Simulation summary

crystal, space group, case, functional, remark, result
TiNiCu, I4mm, -, DFT (PBEsol), -, D(E) averaged from about 0.2 eV below to about 0.2 eV above E_F 0.477 states/eV per atom; Fermi-surface average of v_F 3.488 10⁵ m/s
Fe5Ru, C2/m, -, DFT (r2SCAN), -, D(E) averaged from about 0.2 eV below to about 0.2 eV above E_F 0.724 states/eV per atom; spin polarization near the Fermi level -16.70 %; maximum site-projected spin moment 2.841 Bohr magnetons
orthorhombic AlGaMn4, Cmmm, "(001) biaxial strain, ε = -3.6%", hybrid DFT (HSE06), -, D(E) averaged from about 0.2 eV below to about 0.2 eV above E_F 0.601 states/eV per atom; strain energy per atom 48.51 meV atom⁻¹; mean in-plane stress (negative in compression) -20.54 GPa
orthorhombic Pd5Hf, Cmmm, at the lattice parameters of TiPd5, mBEEF, -, D(E) averaged from about 0.2 eV below to about 0.2 eV above E_F 0.417 states/eV per atom
FeCo2PdN, P4/mmm, +2.25% shear strain between [110] and [001], hybrid DFT (HSE06), -, D(E) averaged from about 0.2 eV below to about 0.2 eV above E_F 0.243 states/eV per atom; spin polarization near the Fermi level -70.48 %; maximum site-projected spin moment 3.293 Bohr magnetons; strain energy per atom 1.307 meV atom⁻¹; shear stress 1.526 GPa
tetragonal Pt2LaGe2, I4/mmm, -, AM05, -, D(E) averaged from about 0.2 eV below to about 0.2 eV above E_F 0.618 states/eV per atom
tetragonal NiRh2Hf, P4/mmm, -, hybrid DFT (HSE06), -, D(E) averaged from about 0.2 eV below to about 0.2 eV above E_F 0.676 states/eV per atom; Fermi-surface average of v_F 4.352 10⁵ m/s; isotropic shear modulus μ (Hill approximation) 114.7 GPa; Hill Young's modulus E_H 294.1 GPa; C11 337.3 GPa; C12 161.8 GPa
monoclinic cesium ozonide, P2_1, at the lattice parameters of RbO3, optB86b-vdW, -, D(E) averaged from about 0.2 eV below to about 0.2 eV above E_F 0.993 states/eV per atom
orthorhombic tellurium dioxide, Aea2, -, r2SCAN+rVV10, -, D(E) averaged from about 0.2 eV below to about 0.2 eV above E_F 0.026 states/eV per atom
tetragonal PdPtNb2, P4/mmm, -, rSCAN, -, D(E) averaged from about 0.2 eV below to about 0.2 eV above E_F 0.690 states/eV per atom
tetragonal Pt6MoTi, P4/mmm, -, hybrid DFT (HSE06), -, D(E) averaged from about 0.2 eV below to about 0.2 eV above E_F 0.391 states/eV per atom; spin polarization near the Fermi level 69.24 %; maximum site-projected spin moment 1.750 Bohr magnetons
ZrAuSn2, P4/mmm, -, DFT (r2SCAN), -, D(E) averaged from about 0.2 eV below to about 0.2 eV above E_F 0.453 states/eV per atom; Fermi-surface average of v_F 6.174 10⁵ m/s
HfPtNiSi2, I-4m2, -, DFT (PBEsol), -, D(E) averaged from about 0.2 eV below to about 0.2 eV above E_F 0.629 states/eV per atom
hexagonal ZnLuLi, P-62m, -, AM05, -, D(E) averaged from about 0.2 eV below to about 0.2 eV above E_F 0.820 states/eV per atom
hexagonal GaZnMg, P6_3/mmc, -, DFT (r2SCAN), -, "D(E) averaged from about 0.2 eV below to about 0.2 eV above E_F 0.279 states/eV per atom; orientationally averaged unscreened plasma frequency 8.300 eV; Drude plasma frequency for light polarized in the basal plane 7.085 eV; c-axis Drude plasma frequency 10.31 eV; product of resistivity and electron mean free path, averaged over directions 9.170 10⁻¹⁶ Ω m²; ρ_0λ within the basal plane 11.37 10⁻¹⁶ Ω m²"
cubic CdAgPdHf, F-43m, -, PBEsol+SOC, -, D(E) averaged from about 0.2 eV below to about 0.2 eV above E_F 0.612 states/eV per atom; Fermi-surface average of v_F 4.600 10⁵ m/s
orthorhombic TaNb3AsBi3, Pmm2, uniaxially strained by +2.4% along [010], r2SCAN+SOC, -, D(E) averaged from about 0.2 eV below to about 0.2 eV above E_F 0.276 states/eV per atom
tetragonal Sn2PtSrSi, I4mm, -, optB86b-vdW, -, D(E) averaged from about 0.2 eV below to about 0.2 eV above E_F 0.281 states/eV per atom
monoclinic PbSi2Ge2, Cm, -, DFT (r2SCAN), -, D(E) averaged from about 0.2 eV below to about 0.2 eV above E_F 0.043 states/eV per atom
rhombohedral Au2Zr3Ti3, R32, at the lattice parameters of Ti3Nb3Au2, WC, -, D(E) averaged from about 0.2 eV below to about 0.2 eV above E_F 0.927 states/eV per atom
V2MoSi, P42/mmc, -, LDA (VWN), -, D(E) averaged from about 0.2 eV below to about 0.2 eV above E_F 0.714 states/eV per atom
WAg2Cu, I4/mmm, -, DFT (PBEsol), -, D(E) averaged from about 0.2 eV below to about 0.2 eV above E_F 0.817 states/eV per atom; Fermi-surface average of v_F 2.841 10⁵ m/s; isotropic shear modulus μ (Hill approximation) 53.38 GPa; Hill Young's modulus E_H 146.1 GPa; C11 211.3 GPa; C12 173.8 GPa
hexagonal SnCu3, P6_3/mmc, "+0.75% shear, axes [1-100] and [11-20]", r2SCAN+rVV10, doubtful, D(E) averaged from about 0.2 eV below to about 0.2 eV above E_F 0.279 states/eV per atom
monoclinic TiWZr2Si4, Pm, -, HISS+SOC, -, D(E) averaged from about 0.2 eV below to about 0.2 eV above E_F 0.343 states/eV per atom